Compound; Space group; Theory; Energy of mixing ΔE_mix (reference states: TiO₂ and HfO₂, both in space group P42/mnm) [meV/atom]
orthorhombic ordered Hf₀.₂₅Ti₀.₇₅O₂; Immm, no. 71; r²SCAN+D3(BJ); 20.24